Calculated properties

| compound | space group | functional | result |
|---|---|---|---|
| ZnPt5Ge | P4/mmm | r2SCAN | average Bader volume of Pt 17.7 Å³; average Bader volume of Zn 9.9 Å³; average Bader volume of Ge 11.2 Å³ |
| AlInAg2La4 | R-3m | r2SCAN | magnetic moment 0.08 μB/atom |